| compound | space group | system | functional | remark | result |
|---|---|---|---|---|---|
| Ti$_{6}$InSn$_{2}$ | P$\bar{6}$2m | - | r2SCAN meta-GGA | - | density of states within about 0.2 eV of the Fermi level 0.758 states/eV per atom |
| TaW$_{2}$MoP$_{4}$ | C2 | - | revTPSS | - | density of states within about 0.2 eV of the Fermi level 0.491 states/eV per atom |
| Cu$_{5}$Ge | Cmmm | on the lattice of Cu5Si | PBEsol+D3(BJ) | - | density of states within about 0.2 eV of the Fermi level 0.299 states/eV per atom |
| C15 NbCr2 | Fd-3m | +1.2% uniaxial strain along [110] | TASK | - | density of states within about 0.2 eV of the Fermi level 0.943 states/eV per atom |
| HfNbF6 | Fm-3m | - | r2SCAN meta-GGA | doubtful: a missing or small moment may come from starting with too little spin, or none | density of states within about 0.2 eV of the Fermi level 1.354 states/eV per atom |
| SrRuP | P4/nmm | -2.4% biaxial strain in the (001) plane, other dimensions held | r2SCAN meta-GGA | - | density of states within about 0.2 eV of the Fermi level 0.506 states/eV per atom; energy relative to the unstrained cell 17.30 meV/atom; mean in-plane stress, positive in tension -4.957 GPa |
| HfAu$_{4}$Zn$_{3}$ | P4/mmm | - | AM05 | - | density of states within about 0.2 eV of the Fermi level 0.388 states/eV per atom |
| RuO2 | P42/mnm | -2.25% biaxial strain in the (001) plane | WC | - | density of states within about 0.2 eV of the Fermi level 0.543 states/eV per atom |
| CdB | R$\bar{3}$m | - | r2SCAN meta-GGA | - | density of states within about 0.2 eV of the Fermi level 0.285 states/eV per atom; mean Fermi velocity 9.434 10⁵ m/s |
| TiNbP$_{2}$ | R3m | - | HSE06 hybrid DFT | - | density of states within about 0.2 eV of the Fermi level 0.492 states/eV per atom; mean Fermi velocity 4.476 10⁵ m/s |
| MgPt6Ag | Fm-3m | - | HSE06 hybrid DFT | doubtful | density of states within about 0.2 eV of the Fermi level 0.684 states/eV per atom |
| Co$_{2}$PtPd | P4/mmm | - | r2SCAN meta-GGA | - | density of states within about 0.2 eV of the Fermi level 0.753 states/eV per atom; mean Fermi velocity 3.972 10⁵ m/s; spin polarisation near the Fermi level -62.17 %; largest spin moment on one atom 2.215 μB |